DFT results

* CdHg2Zn2Se5 (I-4m2), +1% biaxial strain in the (001) plane: vdW-DF-cx average volume per atom 26.3 Å³/atom
* LuF₃ (P3̄m1, No. 164): GGA-PBEsol average volume per atom 13.8 Å³/atom